Calculated properties

1. C12H2Cl2N8O14 [P21/c]: r²SCAN+rVV10 C–Cl nearest-neighbor distance 1.69 angstrom
2. Pt1 Rh3 Sn4 Sr2 [P-4m2]: DFT (r2SCAN) Rh–Sn nearest-neighbor distance 2.62 angstrom, Pt–Sn nearest-neighbor distance 2.66 angstrom, Sr–Rh nearest-neighbor distance 3.46 angstrom
3. B4 Pu1 Re1 [Pbam]: DFT (r2SCAN) d_NN(B–B) 1.74 angstrom, Re–B nearest-neighbor distance 2.31 angstrom, Pu–B nearest-neighbor distance 2.67 angstrom
4. Hf1 Pt6 Zr1 [P4/mmm]: DFT (r2SCAN) Hf–Pt nearest-neighbor distance 2.83 angstrom, d_NN(Pt–Pt) 2.83 angstrom, Zr–Pt nearest-neighbor distance 2.84 angstrom
5. Rb2LiSbF6 [Fm-3m]: DFT (r2SCAN) Li–F nearest-neighbor distance 2.09 angstrom, Sb–F nearest-neighbor distance 2.20 angstrom, Rb–F nearest-neighbor distance 3.03 angstrom
6. Ag2 Au4 Pd3 [C2/m]: DFT (r2SCAN) d_NN(Pd–Pd) 2.81 angstrom, d_NN(Au–Au) 2.83 angstrom, Pd–Ag nearest-neighbor distance 2.83 angstrom, Pd–Au nearest-neighbor distance 2.83 angstrom
7. Ba1 Ga2 Pd2 Sr1 [P-3m1]: DFT (r2SCAN) Pd–Ga nearest-neighbor distance 2.53 angstrom, Sr–Pd nearest-neighbor distance 3.36 angstrom, Ba–Ga nearest-neighbor distance 3.52 angstrom
8. Nb1 Ni1 Pd2 [Pmmn]: DFT (r2SCAN) Nb–Ni nearest-neighbor distance 2.65 angstrom, Nb–Pd nearest-neighbor distance 2.66 angstrom
9. Ni1 Rh2 Ta2 [Cmc21]: DFT (r2SCAN) Ta–Rh nearest-neighbor distance 2.56 angstrom, Ta–Ni nearest-neighbor distance 2.59 angstrom
10. Mn12 Rb7 Sb12 [C2/m]: r²SCAN+rVV10 Mn–Sb nearest-neighbor distance 2.66 angstrom, Rb–Sb nearest-neighbor distance 3.59 angstrom
11. MgCoO3 [P-1]: r²SCAN+U Co–O nearest-neighbor distance 1.83 angstrom, Mg–O nearest-neighbor distance 2.00 angstrom
12. Br6 K2 V1 [C2/m]: r²SCAN+U+rVV10 V–Br nearest-neighbor distance 2.47 angstrom, K–Br nearest-neighbor distance 3.37 angstrom
13. In3 Sc7 [Immm]: DFT (r2SCAN) Sc–In nearest-neighbor distance 2.88 angstrom, d_NN(Sc–Sc) 3.11 angstrom
14. Ni4 Si4 Zr3 [Immm]: DFT (r2SCAN) Ni–Si nearest-neighbor distance 2.34 angstrom, Zr–Si nearest-neighbor distance 2.71 angstrom, Zr–Ni nearest-neighbor distance 2.79 angstrom
15. Sc1 Se3 Y1 [Pnma]: DFT (r2SCAN) Sc–Se nearest-neighbor distance 2.65 angstrom, Y–Se nearest-neighbor distance 2.85 angstrom
16. Cu1 Ge1 In2 O6 [P1]: DFT (r2SCAN) Ge–O nearest-neighbor distance 1.83 angstrom, Cu–O nearest-neighbor distance 1.95 angstrom, In–O nearest-neighbor distance 2.08 angstrom
17. cubic Sr2Si [Fm-3m]: DFT (r2SCAN) Sr–Si nearest-neighbor distance 3.30 angstrom
18. Ag1 Ni4 Sc1 [F-43m]: DFT (r2SCAN) d_NN(Ni–Ni) 2.39 angstrom, Ni–Ag nearest-neighbor distance 2.81 angstrom, Sc–Ni nearest-neighbor distance 2.81 angstrom
19. BaCu2Te2 [Fddd]: r²SCAN+rVV10 d_NN(Cu–Cu) 2.54 angstrom, Cu–Te nearest-neighbor distance 2.65 angstrom, Ba–Te nearest-neighbor distance 3.42 angstrom
20. β-Ti(H2PO4)(PO4): r²SCAN+rVV10 H–O nearest-neighbor distance 0.98 angstrom, P–O nearest-neighbor distance 1.50 angstrom, Ti–O nearest-neighbor distance 1.89 angstrom
21. Bi2 Ge2 Mg5 [Cmce]: DFT (r2SCAN) d_NN(Ge–Ge) 2.60 angstrom, Mg–Ge nearest-neighbor distance 2.68 angstrom, Mg–Bi nearest-neighbor distance 3.05 angstrom
22. Cs3 Pa1 S8 Tm3 [R-3m]: r²SCAN+rVV10 Tm–S nearest-neighbor distance 2.71 angstrom, Pa–S nearest-neighbor distance 2.74 angstrom, Cs–S nearest-neighbor distance 3.48 angstrom
23. As4 Cu3 Sr2 Zn1 [P-4m2]: DFT (r2SCAN) Cu–As nearest-neighbor distance 2.46 angstrom, Zn–As nearest-neighbor distance 2.58 angstrom, Sr–As nearest-neighbor distance 3.29 angstrom
24. Ag1 F13 O8 Re4 [C2]: r²SCAN+rVV10 Re–O nearest-neighbor distance 1.67 angstrom, Re–F nearest-neighbor distance 1.83 angstrom, Ag–F nearest-neighbor distance 2.57 angstrom
25. Bi1 In5 Sn2 [Pbam]: DFT (r2SCAN) In–Sn nearest-neighbor distance 2.94 angstrom, In–Bi nearest-neighbor distance 3.11 angstrom
26. Si2 Sr1 Zn2 [P4/nmm]: DFT (r2SCAN) Zn–Si nearest-neighbor distance 2.45 angstrom, Sr–Si nearest-neighbor distance 3.25 angstrom
27. Cs2Zn2O3 [C2/m]: DFT (r2SCAN) Zn–O nearest-neighbor distance 1.92 angstrom, Cs–O nearest-neighbor distance 2.87 angstrom
28. Al1 Mg1 Y1 Zn1 [F-43m]: DFT (r2SCAN) Mg–Zn nearest-neighbor distance 2.98 angstrom, Y–Al nearest-neighbor distance 2.98 angstrom, Y–Zn nearest-neighbor distance 2.98 angstrom
29. Ca1 Ga2 O6 Sn1 [R3]: DFT (r2SCAN) Ga–O nearest-neighbor distance 1.91 angstrom, Sn–O nearest-neighbor distance 2.07 angstrom, Ca–O nearest-neighbor distance 2.25 angstrom
30. Cr1 Mn1 Nb2 [P4/mmm]: DFT (r2SCAN) Nb–Cr nearest-neighbor distance 2.66 angstrom, Nb–Mn nearest-neighbor distance 2.66 angstrom
31. Al1 Pd2 Zn3 [C2/c]: DFT (r2SCAN) d_NN(Zn–Zn) 2.55 angstrom, Pd–Zn nearest-neighbor distance 2.58 angstrom, Zn–Al nearest-neighbor distance 2.63 angstrom
32. Ti2NbCo3 [Imma]: DFT (r2SCAN) Ti–Co nearest-neighbor distance 2.56 angstrom, Nb–Co nearest-neighbor distance 2.64 angstrom